KPt4Ge2 (P42/mnm); r2SCAN, harmonic; one-dimensional root-mean-square displacement of germanium at 298 K from r2SCAN 0.0779 Å